Simulation summary

With MACE-MPA-0 (machine-learned potential), we obtain for orthorhombic RuNbO4 (Cmmm) a lowest optical phonon at the zone centre (negative if imaginary) of -98.75 cm⁻¹.